{"compound": "monoclinic TlBO2 (thallium metaborate)", "space_group": "P21", "method": "r2SCAN+rVV10", "net moment [μB/atom]": 0.00}
{"compound": "aphthitalite (K1.5Na0.5SO4)", "method": "HSE06", "calculated band gap [eV]": 7.26}
{"compound": "Tl3BiBr6", "space_group": "P21/c", "method": "PBE", "energy of formation [eV/atom]": -0.85}
{"compound": "orthorhombic Al1 Cl2 S1 Tl1", "space_group": "Pnma", "method": "HSE06", "calculated band gap [eV]": 2.53}
{"compound": "hexagonal Fe3 Mn1", "space_group": "P63/mmc", "method": "PBE", "largest atomic moment [μB]": 2.04, "magnetisation [T]": 0.16, "size of the spin polarisation at Fermi level [%]": 34}
{"compound": "triclinic Be1 Bi1 Li1 O3", "space_group": "P-1", "method": "r2SCAN", "net moment [μB/atom]": 0.00}
{"compound": "monoclinic MnCrO4 (manganese chromate)", "space_group": "P21/c", "method": "r2SCAN+rVV10", "largest atomic moment [μB]": 2.43, "magnetisation [T]": 0.00, "lead of parallel spins over the best other order [meV per magnetic atom]": -1, "measured": "Mn0.5Cr0.5O2 (alloy, orthorhombically distorted rutile, CaCl2 type, Pnnm): saturation moment per atom = 0.107 μB"}
{"compound": "GaAlTe2", "space_group": "Pmn21", "method": "HSE06", "calculated least direct gap [eV]": 2.01}